DFT results

1. ordered Cd0.25Zn0.75O (space group P3m1, no. 156): r2SCANh atomic volume 12.7 Å³ per atom
2. stibnite antimony trisulfide (space group Pnma, no. 62): PBEsol, with the gap widened to HSE06's electronic part of the relative permittivity after widening the bandgap to that of HSE06 11.2, static dielectric constant with the band gap corrected to the HSE06 value 66.5